- monoclinic gallia, As substituting for O (AsO), charge 0, spin 1/2, on the O site with 3 Ga at a mean 1.91 Å, about Cs symmetry, nucleus: Ga with 4 O at 1.84 to 1.87 Å, 3.02 Å from the atom with the most spin, mean of 2 alike: DFT-HSE06 (remark: this charge is never the stable one; the isotropic part lacks core polarization) ⁶⁹Ga principal hyperfine coupling constant (smallest in magnitude) -25.7 MHz, middle principal value of A(⁶⁹Ga) by magnitude -30.7 MHz, ⁶⁹Ga A-tensor eigenvalue of largest magnitude -31.4 MHz
- hexagonal gallium(III) nitride, Na substituting for Ga (NaGa), charge 0, spin 1, about Cs symmetry, nucleus: Ga with 4 N at 1.89 to 1.98 Å, 4.8 Å from the atom with the most spin, mean of 3 alike: DFT-HSE06 (remark: the isotropic part lacks core polarization) ⁶⁹Ga principal hyperfine coupling constant (smallest in magnitude) -5.20 MHz, middle principal value of A(⁶⁹Ga) by magnitude -6.04 MHz, ⁶⁹Ga A-tensor eigenvalue of largest magnitude -6.36 MHz